Calculated properties

crystal & case & functional & remark & result \\
\hline
a-Al$_2$O$_3$ (7.2 OH/nm²) & reaction acetone → acetone* (bound by its C and its O, with one of the surface's OH pulled off it and onto the C in the product's settled form), 1.11 nm² cell & r2SCAN+rVV10 & one patch of a glass that a learned potential made; the slab has a lower form & Bader charge of the reacting Al atom at the transition state 2.60 e; Bader charge of the reacting C atom at the transition state 0.98 e \\
a-SiO$_2$ (4.1 OH/nm²) & reaction O-H* + AlH3(NMe3) → O-AlH2(NMe3)* + H2 (AlH3(NMe3) = trihydrido(trimethylamine)aluminium) at a full inhibitor layer of (dimethylamino)trimethylsilane (bound by SiMe3(NMe2) + H* → SiC3H9* + C2H7N; 2.8 per nm²), less one molecule per cell,, 1.45 nm² cell & r2SCAN+rVV10 & one patch of a glass that a learned potential made; the slab has a lower form & Bader charge of the reacting Al atom at the transition state 2.42 e \\
bare TiN(100) & reaction AlH3(NMe3) → AlH3* + NMe3* (AlH3(NMe3) = trihydrido(trimethylamine)aluminium), 1.16 nm² cell & r2SCAN+rVV10 & its electronic state is in doubt; the saddle may be that of another motion & Bader charge of the reacting Al atom at the transition state 2.34 e; Bader charge of the reacting N atom at the transition state -1.04 e \\
bare Mo(110) slab & reaction AlCl3 → AlCl* + Cl* + Cl* (in which further bonds part too), 1.12 nm² cell & r2SCAN+rVV10 & the saddle may be that of another motion & Bader charge of the reacting Al atom at the transition state 1.84 e; Bader charge of the reacting Cl atom at the transition state -0.79 e \\